DFT results

At the r2SCAN-L level, Ti3PdPt2Ge2Si [Amm2] (remark: doubtful: the average over energy may be far from the value at the Fermi level itself, and can even change the other way) shows a N(E) within ~0.4 eV of E_F of 0.656 states/eV per atom.
At the GGA-PBEsol level, a neutral Al vacancy (site 3 of 3) in Fe-Ir-Al compound FeIr4Al3 [P4/mmm] (32-atom host supercell) shows a N(E) within ~0.4 eV of E_F of 0.385 states/eV per atom, a spin polarisation in the vicinity of the Fermi level of -26.09 %, a total magnetic moment per cell of 17.15 μB and a largest single-site spin moment (m_max) of 3.168 μB.
According to TASK, zirconium germanide (Zr3Ge) [P1] has a N(E) within ~0.4 eV of E_F of 0.830 states/eV per atom.
According to r²SCAN, Pb substituting for As (site 2 of 3) in calcium platinum copper arsenide (Ca2Pt3CuAs4) [C222] (site fraction 1/12) has a N(E) within ~0.4 eV of E_F of 0.359 states/eV per atom.
At the DFT-LDA level, As substituting for Se (site 2 of 3) in Hf4S3Se3Te2 [Cm] (site fraction 1/6) shows a N(E) within ~0.4 eV of E_F of 0.216 states/eV per atom.
At the HSEsol level, palladium indium sulfide (Pd2InS3) [P-3m1] shows a N(E) within ~0.4 eV of E_F of 0.334 states/eV per atom.
According to rVV10, As substituting for S (site 6 of 8) in hafnium zirconium tantalum sulfide (Hf2ZrTaS8) [Cm] (site fraction 1/16) has a N(E) within ~0.4 eV of E_F of 0.246 states/eV per atom.
At the HSE level, PdTeI [P42/mmc] shows a N(E) within ~0.4 eV of E_F of 0.263 states/eV per atom.